{"compound": "La5Sb3", "space_group": "P63/mcm", "method": "DFT (PBEsol)", "remark": "doubtful", "density of states within about 0.4 eV of the Fermi energy [states/eV per atom]": 1.008}
{"compound": "orthorhombic NbWMo₂S₈", "space_group": "Pmm2", "method": "DFT (PBEsol)", "remark": "doubtful", "density of states within about 0.4 eV of the Fermi energy [states/eV per atom]": 0.238}
{"compound": "trigonal Sn₃Si₅C₄Ge₄", "space_group": "P3m1", "system": "at 5 GPa", "method": "DFT (PBEsol)", "density of states within about 0.4 eV of the Fermi energy [states/eV per atom]": 0.214}
{"compound": "tetragonal NiMn", "space_group": "P4/mmm", "system": "on the lattice of PtMn", "method": "DFT (PBE)", "remark": "doubtful: the run may have ended in a false, metastable or unconverged electronic or spin state", "density of states within about 0.4 eV of the Fermi energy [states/eV per atom]": 0.793, "maximum spin magnetic moment on a single atom [μB]": 4.234}
{"compound": "Chevrel-phase NaMo₆Se₈", "method": "vdW-DF-cx", "density of states within about 0.4 eV of the Fermi energy [states/eV per atom]": 0.548}
{"compound": "orthorhombic GaB₅N₄As₂", "space_group": "Amm2", "system": "on the lattice of GaB5N4P2", "method": "DFT-LDA", "density of states within about 0.4 eV of the Fermi energy [states/eV per atom]": 0.078}
{"compound": "cubic MnFeCr₄S₈", "space_group": "F-43m", "system": "-3% uniaxial strain along [110]", "method": "DFT (PBE)", "remark": "not the ground state; doubtful: the average over energy may be far from the value at the Fermi level itself, and can even change the other way", "density of states within about 0.4 eV of the Fermi energy [states/eV per atom]": 0.433, "spin polarization near the Fermi level [%]": -23.41}
{"compound": "monoclinic B₆N₃AsP₂", "space_group": "Cm", "method": "DFT (PBEsol)", "density of states within about 0.4 eV of the Fermi energy [states/eV per atom]": 0.042}
{"compound": "Ta2WMoSe8", "space_group": "P3m1", "system": "-0.75% uniaxial strain along [11-20]", "method": "PBE+D3(BJ)", "density of states within about 0.4 eV of the Fermi energy [states/eV per atom]": 0.353, "strain energy E_s [meV/atom]": 0.625, "uniaxial stress (tension positive) [GPa]": -1.222}
{"compound": "cubic iron triantimonide", "space_group": "Im-3", "method": "DFT (r2SCAN)", "density of states within about 0.4 eV of the Fermi energy [states/eV per atom]": 0.481, "spin polarization near the Fermi level [%]": -83.65, "maximum spin magnetic moment on a single atom [μB]": 1.207}
{"compound": "Si2CGe", "space_group": "Cm", "system": "+1.2% uniaxial strain along [100]", "method": "DFT (PBEsol)", "density of states within about 0.4 eV of the Fermi energy [states/eV per atom]": 0.174, "strain energy E_s [meV/atom]": 1.256, "uniaxial stress (tension positive) [GPa]": 1.944}
{"compound": "MoGe2", "space_group": "Pnma", "method": "DFT (PBE)", "density of states within about 0.4 eV of the Fermi energy [states/eV per atom]": 0.141}
{"compound": "hexagonal Hf₃TiAl₂C₂", "space_group": "P-6m2", "method": "r2SCAN+rVV10", "density of states within about 0.4 eV of the Fermi energy [states/eV per atom]": 0.309}
{"compound": "rhombohedral W₃Ru₈Al", "space_group": "R3m", "system": "on the lattice of Nb3Ru8Al", "method": "DFT (r2SCAN)", "density of states within about 0.4 eV of the Fermi energy [states/eV per atom]": 1.159}
{"compound": "trigonal PtSeTe", "space_group": "P3m1", "system": "P3m1 order with 100% unlike pairs", "method": "PBE+D3(BJ)", "density of states within about 0.4 eV of the Fermi energy [states/eV per atom]": 0.316, "energy relative to the P-3m1 ordering with 50% unlike pairs [meV/atom]": -11.98}
{"compound": "orthorhombic InCuO", "space_group": "Cmme", "method": "DFT (PBE)", "remark": "doubtful: it relaxed to a cell whose proportions differ from the given one's by over 8%", "density of states within about 0.4 eV of the Fermi energy [states/eV per atom]": 0.135}
{"compound": "monoclinic NbCr₂RuCN", "space_group": "Pm", "method": "DFT (PBE)", "density of states within about 0.4 eV of the Fermi energy [states/eV per atom]": 0.689}
{"compound": "monoclinic TaNb₂C₃", "space_group": "C2/m", "system": "C2/m order with 50% unlike pairs", "method": "DFT (PBE)", "density of states within about 0.4 eV of the Fermi energy [states/eV per atom]": 0.433}
{"compound": "orthorhombic Fe₃RhCo₂", "space_group": "Pmma", "system": "+1.6% uniaxial strain along [001], other dimensions held", "method": "DFT (PBE)", "density of states within about 0.4 eV of the Fermi energy [states/eV per atom]": 0.819, "spin polarization near the Fermi level [%]": -58.10, "maximum spin magnetic moment on a single atom [μB]": 2.978, "strain energy E_s [meV/atom]": 2.101, "uniaxial stress (tension positive) [GPa]": 3.786}
{"compound": "δ-titanium mononitride", "method": "DFT (PBE)", "density of states within about 0.4 eV of the Fermi energy [states/eV per atom]": 0.404}
{"compound": "monoclinic Ta₃WSi₂", "space_group": "C2", "system": "+3.6% shear strain between [001] and [010]", "method": "DFT (r2SCAN)", "density of states within about 0.4 eV of the Fermi energy [states/eV per atom]": 0.569, "strain energy E_s [meV/atom]": 8.098, "shear stress τ [GPa]": 4.661}
{"compound": "orthorhombic Pt₂Ge", "space_group": "Pnma", "method": "DFT (PBE)", "density of states within about 0.4 eV of the Fermi energy [states/eV per atom]": 0.252}
{"compound": "tetragonal Ru₂CoNiSi₈", "space_group": "P4mm", "method": "DFT (PBEsol)", "density of states within about 0.4 eV of the Fermi energy [states/eV per atom]": 0.408}
{"compound": "tetragonal TiTaNbCo₉", "space_group": "P4mm", "method": "DFT (PBE)", "density of states within about 0.4 eV of the Fermi energy [states/eV per atom]": 1.191}